Simulation summary

r2SCAN+rVV10//rev-vdW-DF2 gives NH3 adsorbed on the Ru(0001) surface with 1.3 preadsorbed EtCp ligands per nm² (in-plane cell area 1.59 nm²) (remark: the same calculation in rev-vdW-DF2 missed its lab check on clean surfaces; the clean surface's cell may differ in width) a weakening of adsorption relative to the clean surface (positive if weaker) of 0.21 eV.
RPBE//rev-vdW-DF2 gives Rh(C2H4)2(acac) adsorbed on Rh(211) precovered with 11.2 B per nm² (1.78 nm² cell, acac: acetylacetonate) (remark: the same calculation in rev-vdW-DF2 missed its lab check on clean surfaces; it binds differently on the clean surface) a weakening of adsorption relative to the clean surface (positive if weaker) of 0.14 eV.
RPBE//rev-vdW-DF2 predicts that MoCp(CO)2(NO) adsorbed on Mo(110) precovered with 4.6 H per nm² (in-plane cell area 1.75 nm²) (remark: the same calculation in rev-vdW-DF2 missed its lab check on clean surfaces; an adsorbed state may be short-lived; it may split as it lands) has a weakening of adsorption relative to the clean surface (positive if weaker) of 0.09 eV.
r2SCAN+rVV10//rev-vdW-DF2 predicts that cyclo[CCH2CH2CHCHCH2CH2CH] adsorbed on Ir(111) precovered with 5.0 O per nm² (in-plane cell area 1.61 nm²) (remark: the same calculation in rev-vdW-DF2 missed its lab check on clean surfaces; the clean surface's cell may differ in width) has a weakening of adsorption relative to the clean surface (positive if weaker) of 0.15 eV.
RPBE//rev-vdW-DF2 predicts that Ni(Me-amd)2 adsorbed on Al/Ni-terminated NiAl(110) precovered with 21.9 Ni per nm² (1.64 nm² cell, Me-amd: N,N'-dimethylacetamidinate) (remark: the same calculation in rev-vdW-DF2 missed its lab check on clean surfaces; the surface itself rearranges; may include the slab's own magnetism; the program warned about an electronic state; it binds differently on the clean surface) has a weakening of adsorption relative to the clean surface (positive if weaker) of -0.33 eV.